Simulation summary

Within r2SCAN meta-GGA, an O atom (bonded to 1 In and 3 Zn; to 2 In and 3 Zn without the defect; 3.66 Å from the defect) at an O vacancy (charge +2; the missing O was bonded to 1 In, 1 Ga and 1 Zn; nearest metals Ga at 2.0 Å, Zn at 2.1 Å, In at 2.3 Å, Ga at 2.6 Å and Ga at 3.3 Å) in amorphous InGaZnO4 of low density (5.53 g/cm³) (remark: such values missed their lab check; a learned potential made the glass; includes a lasting rearrangement of the glass) is found to have a quadrupole coupling C_Q of ¹⁷O of -3.87 MHz and a field-gradient asymmetry η of 0.40.